AgBaTe₃Y (space group #63), substitutional Dy impurity at the Y site (Dy_Y), in the growth that favours it most
functional: r2SCAN+rVV10 with HSE06 band edges
formation energy in the 0 charge state with the Fermi level at the valence band maximum: 0.05 eV

BaBe2Si2O7 (space group Pmn21), P on Si's site, in the growth that favours it most
functional: r2SCAN with HSE06 band edges
remark: further charges may be stable
formation energy in the +1 charge state with the Fermi level at the valence band maximum: -3.65 eV
formation energy in the 0 charge state with the Fermi level at the valence band maximum: 3.05 eV
formation energy in the -1 charge state with the Fermi level at the valence band maximum: 8.17 eV

double perovskite La₂O₆PtZn, Pt antisite on the La site (Pt_La), in the growth that favours it most
functional: r2SCAN with HSE06 band edges
remark: further charges may be stable
formation energy in the +2 charge state with the Fermi level at the valence band maximum: 1.79 eV
formation energy in the +1 charge state with the Fermi level at the valence band maximum: 1.50 eV
formation energy in the 0 charge state with the Fermi level at the valence band maximum: 2.95 eV
formation energy in the -1 charge state with the Fermi level at the valence band maximum: 4.41 eV

GeO₆Si₂ (space group #15), substitutional F impurity at the O site (F_O), site 8f at 0.11 0.12 0.55, in the growth that favours it most
functional: r2SCAN with HSE06 band edges
formation energy in the +1 charge state with the Fermi level at the valence band maximum: -2.12 eV
formation energy in the 0 charge state with the Fermi level at the valence band maximum: 1.82 eV
formation energy in the -1 charge state with the Fermi level at the valence band maximum: 6.23 eV